Calculated properties

Task: estimate the DFT (r2SCAN) result for ScFeCo2 (R-3m).
Answer: total magnetic moment per atom 1.22 Bohr magnetons per atom

Q: What does hybrid DFT (HSE06) give for CaAlNbO5 (C2/c)?
A: The computed E_g^dir is 4.86 eV and the computed E_g (with SOC) is 4.78 eV.

Q: What does DFT (r2SCAN) give for tetragonal Hf2FePdCu2Al2 (P-4m2, tetragonal)?
A: The density of states at the Fermi level is 0.49 per eV per atom.

Q: What does r2SCAN+U give for orthorhombic Mg30FeCrO32 (magnesium iron chromium oxide) (Pmmm, orthorhombic)?
A: The effective density of states at the valence band edge at room temperature is 5.2e+20 per cm³, the VB1–VB2 splitting in the spin channel of the VBM is 1.55 eV and the energy distance to the opposite-spin VBM is 2.81 eV.

Q: What does DFT (r2SCAN) give for orthorhombic Sr-Mg-Ag compound Sr6MgAg2 (Immm, orthorhombic)?
A: The shortest Ag–Ag distance is 2.94 Å, the nearest-neighbour Sr–Ag distance is 3.25 Å, the nearest-neighbour Mg–Ag distance is 3.47 Å and the nearest-neighbour Sr–Mg distance is 3.64 Å.

Q: What does DFT (r2SCAN) give for tetragonal Pd6AlGe (palladium aluminum germanide) (P4/mmm, tetragonal)?
A: The interband contribution to ε_2 at 0.5 eV is 30, the interband contribution to ε_2 at 0.75 eV is 35, the interband contribution to ε_2 at 1 eV is 31, the interband contribution to ε_2 at 1.25 eV is 38, the interband contribution to ε_2 at 1.5 eV is 39 and the interband contribution to ε_2 at 2 eV is 36.

Task: estimate the DFT (r2SCAN) result for orthorhombic Hf3PtC (hafnium platinum carbide) (Cmcm, orthorhombic).
Answer: Hf 5d contribution to N(E_F) in states per eV per Hf atom 0.58, Pt 5d contribution to N(E_F) in states per eV per Pt atom 0.21 and C 2p contribution to N(E_F) in states per eV per C atom 0.077

Task: estimate the r2SCAN+rVV10 result for tetragonal Fr3Cd2Cl7 (francium cadmium chloride) (I4/mmm, tetragonal).
Answer: occupation n_4d per Cd atom 10, occupied Cd 4d band center relative to the valence band maximum -6.57 eV, occupation n_3p per Cl atom 5.7 and occupied Cl 3p band center relative to the valence band maximum -1.05 eV